{"compound": "K2ZnSe2", "space_group": "Ibam", "method": "PET-OMAD-S (machine-learned potential)", "volume [Å³/atom]": 29}
{"compound": "ScHfGa6", "space_group": "P4/mmm", "method": "hybrid DFT (HSE06)", "volume [Å³/atom]": 17}
{"compound": "Au4Si", "space_group": "#121", "system": "ε_[110] = -4.5%, uniaxial", "method": "r2SCAN+D3(BJ)", "volume [Å³/atom]": 17}
{"compound": "ScZr2Al", "space_group": "#119", "method": "DFT-LDA", "volume [Å³/atom]": 20}